Crystal; Space group; Case; Theory; Remark; Result
AgZn3GaS5 (silver zinc gallium sulfide); P1; -; DFT-HSE06; -; V/N 21 Å³ per atom
Ti2Al6Mg6SrO20; R-3; neutral Va_{O}, O-rich; r2SCAN+U; -; formation enthalpy 6.7 eV
Cd2SnSiAs4; I-4; -; DFT-HSE06; -; "calculated Eg^dir 0.92 eV; calculated fundamental gap including spin–orbit effects 0.84 eV"
Hf3NbC4 (hafnium niobium carbide); Pm-3m; (1 0 0) slab; DFT-r2SCAN; -; surface formation energy 1.8 J/m2
Bi2CdO4 (bismuth cadmium oxide); C2/m; -; r2SCAN+rVV10; -; net magnetic moment μ 0.0 μ_B/atom
CdSe3I2; P-3; (11-24) surface; DFT-r2SCAN; perhaps lowered by a distortion; surface formation energy 0.1 J/m2
CsYMgTe3 (cesium yttrium magnesium telluride); Cmcm; -; r2SCAN+rVV10; -; formation energy per atom -1.5 eV atom⁻¹
CuLaTeS; P21/c; -; r2SCAN+rVV10; -; net magnetic moment μ 0.0 μ_B/atom